Compound & Symmetry & Case & Method & Result \\
\hline
AlCu₂Ag & Imm2 & - & EAM (force field) & lowest zone-center optical phonon frequency (negative if imaginary) 67.35 cm⁻¹ \\
PtNi & Pm3̄m & - & PBEsol & D(E) averaged from about 0.2 eV below to about 0.2 eV above EF 1.762 states/eV per atom; average electron speed at the Fermi level 3.065 10⁵ m/s \\
SnFe₃Ge & R3m & (0001) biaxial strain, ε∥ = -2.25%, ε⊥ = 0 & MACE-MPA-0 (machine-learned potential) & energy difference ΔE with respect to the unstrained lattice 13.64 meV per atom; average in-plane normal stress (+ tensile, − compressive) -7.025 GPa \\
TiHfGe₂Si₂ & F222 & - & MACE-MPA-0 (machine-learned potential) & G_VRH 90.36 GPa; VRH-averaged elastic modulus E 222.6 GPa \\